Calculated properties

[PBEsol] monoclinic La2Fe2Al2C (C2/m, monoclinic), +1.6% biaxial strain in the (001) plane: volume = 18.5 Å³ per atom
[PET-OMAD-S (machine-learned potential)] In2AlPAs2 (Cm): volume = 25.4 Å³ per atom
[r²SCAN] orthorhombic NbTaMo4 (Cmmm, orthorhombic): volume = 16.3 Å³ per atom
[optPBE-vdW] rhombohedral CdPbF6 (R-3, rhombohedral): volume = 15.9 Å³ per atom